Calculations on a C atom (in C8H23OSb2Si2; bonded to 2 H, O and C) of the adsorbed product of the step O-Sb(OEt)2* + Sb(SiMe3)3 → O-Sb(OEt)(Sb(SiMe3)2)* + SiMe3(OEt) (earlier: Sb(OEt)3 binds at O-H and loses OEt as EtOH) on (101) surface of α-cristobalite SiO2 with a single-silanol density of 4.9 nm⁻² (coverage = 0.61/nm2) with PBEsol ΔSCF on r2SCAN+rVV10 geometries (remark: not checked against measurements; the product may have lower forms; less sure, as electrons probably drifted into a level that the hole pulls down) yield a core-level C 1s binding-energy shift (relative to C bonded to 2 H, O and C in gaseous Sb(OEt)3) of 0.09 eV.

With r2SCAN ΔSCF on r2SCAN+rVV10 geometries, we obtain for a C atom (bonded to H, 2 C and Mg; C-C 1.40 to 1.43 Å, C-Mg 2.42 Å) of intact adsorbed MgCp2 on amorphous Al2O3 surface at a coverage of 7.2 F atoms per nm² (coverage = 0.90/nm2) (remark: not checked against measurements; one small patch, and a learned potential made the glass; the surface is metastable, as it has a lower form; partly dissociated, with a bond stretched by over 18%; a bond of the surface opens) a C 1s CLS (zero at C attached to H, 2 C and Mg in gas-phase Mg(Cp)2) of 0.85 eV, an initial-state component of the C 1s core-level binding energy shift, referenced to C bonded to H, 2 C and Mg in isolated gas-phase MgCp2 of 1.55 eV and a core-hole screening (final-state) term of the C 1s shift relative to C bonded to H, 2 C and Mg in gaseous bis(cyclopentadienyl)magnesium of -0.70 eV.